DFT results

When the (010) surface plane of Co2Hf3Ge4 (cobalt hafnium germanide) (C2/m) (4.0 Å film) is calculated with GGA-PBEsol, the near-Fermi-level density of states (DOS, window half-width ≈ 0.2 eV) is 0.793 states/eV per atom. We ran HSE on a (110) film of Ir2Co2NiAl5 (about 8 Å thick ({101} on the underlying tetragonal axes), with Si for the outermost Al) and found that its near-Fermi-level density of states (DOS, window half-width ≈ 0.2 eV) is 0.258 states/eV per atom. We ran LDA on the (001) surface of Co5Ga6 (Immm) (18.0 Å film) and found that its near-Fermi-level density of states (DOS, window half-width ≈ 0.2 eV) is 0.560 states/eV per atom. We ran r2SCAN+SOC on the (100) surface plane of YTi2Ir2 intermetallic (I4/mmm) (6.3 Å film) and found that its near-Fermi-level density of states (DOS, window half-width ≈ 0.2 eV) is 0.997 states/eV per atom. We ran HSE on the (110) surface plane of CoPtNi2 intermetallic (P4mm) (3.7 Å film) and found that its near-Fermi-level density of states (DOS, window half-width ≈ 0.2 eV) is 0.253 states/eV per atom, its spin polarization around the Fermi energy is -14.17 % and its max. atomic spin moment m_s is 2.337 Bohr magnetons. We ran r2SCAN+rVV10 on the (10-10) surface plane of PdNiGe (palladium nickel germanide) (P-62m) (21.5 Å film) and found that its near-Fermi-level density of states (DOS, window half-width ≈ 0.2 eV) is 0.317 states/eV per atom. When the (11-20) surface of Ta2C (P-31m) (10.7 Å film) is calculated with HSE, the near-Fermi-level density of states (DOS, window half-width ≈ 0.2 eV) is 0.475 states/eV per atom. When a thin film exposing the (11-20) face of IrRhZn4Si2 (iridium rhodium zinc silicide) (about 8 Å thick, with Pt for the outermost Ir) is calculated with vdW-DF-C09, the near-Fermi-level density of states (DOS, window half-width ≈ 0.2 eV) is 0.201 states/eV per atom. When the (11-20) surface of ScMoO2 (R-3m) (9.1 Å film) is calculated with r2SCAN+rVV10 (remark: doubtful: a missing or small moment may come from starting with too little spin, or none), the near-Fermi-level density of states (DOS, window half-width ≈ 0.2 eV) is 0.453 states/eV per atom. When a thin film exposing the (001) face of CaPd2Sn intermetallic (about 11 Å thick (on the ordered crystal's own axes), with Cd for the outermost Ca) is calculated with r²SCAN, the near-Fermi-level density of states (DOS, window half-width ≈ 0.2 eV) is 0.469 states/eV per atom. When MoPt intermetallic (P4/mmm) is calculated with BEEF-vdW, the near-Fermi-level density of states (DOS, window half-width ≈ 0.2 eV) is 0.937 states/eV per atom and the mean carrier speed at the Fermi energy is 4.228 10⁵ m/s. When Ru2RhAl3 intermetallic (P4/mmm) is calculated with r2SCAN+D3(BJ), the near-Fermi-level density of states (DOS, window half-width ≈ 0.2 eV) is 0.592 states/eV per atom. We ran HSE on the (100) surface plane of EuIn2Ir4Ge4 (europium indium iridium germanide) (I-42m) (10.4 Å film) and found that its near-Fermi-level density of states (DOS, window half-width ≈ 0.2 eV) is 0.352 states/eV per atom, its spin polarization around the Fermi energy is 18.62 % and its max. atomic spin moment m_s is 6.999 Bohr magnetons. We ran HISS on the (100) surface of LaYBi (P4/nmm) (4.6 Å film) and found that its near-Fermi-level density of states (DOS, window half-width ≈ 0.2 eV) is 0.985 states/eV per atom. We ran GGA-PBEsol on the (100) surface of Ga2AlN2As (Imm2) (5.1 Å film) and found that its near-Fermi-level density of states (DOS, window half-width ≈ 0.2 eV) is 0.157 states/eV per atom. When MgPt2Si2 (C2/m) is calculated with rVV10, the near-Fermi-level density of states (DOS, window half-width ≈ 0.2 eV) is 0.279 states/eV per atom.